Computed values

[r2SCAN] NbCr2GaC2(0001) surface in P6_3/mmc: surface energy γ = 1.9 J/m²
[r2SCAN] HfZn3 in Imma, (101) surface: surface energy γ = 1.6 J/m²
[r2SCAN] YCo4Si2(111) surface in P4_2/mnm: surface energy γ = 2.0 J/m²
[r²SCAN+rVV10] CO(211) surface in Pnma: surface energy γ = 0.1 J/m²
[r2SCAN] Ti8MnPd3In4(110) surface in P4/mmm: surface energy γ = 1.4 J/m²
[r2SCAN] Ti3W2B4C3(20-21) surface in P-6m2: surface energy γ = 3.5 J/m²
[r²SCAN+rVV10] NaZnBi in Pnma, (011) surface: surface energy γ = 0.5 J/m²
[r2SCAN] Mn7Ir2Ga(114) surface in I4_1/amd: surface energy γ = 1.9 J/m²